formula, system, method, remark, mean bond length of O bound to 3 cations (at the polarization's positive face) [Å], mean Bader charge of O bound to 3 cations (at the polarization's positive face) [e], mean bond length of OH bound to 1 cation (at the polarization's positive face) [Å], mean Bader charge of OH bound to 1 cation (at the polarization's positive face) [e], mean bond length of OH bound to 2 cations (at the polarization's positive face) [Å], mean Bader charge of OH bound to 2 cations (at the polarization's positive face) [e]
a free-standing (011) film of 8 cation layers cut from polar orthorhombic (Pca21) Hf0.5Zr0.5O2, "polar axis c, Hf and Zr in alternate planes, with 1 H2O taken up on each face per 37 Å² cell", r2SCAN+rVV10, not checked against measurements; it may have no barrier to the lower form; only metastable, 2.11, -1.31, 2.01, -0.67, 2.20, -0.71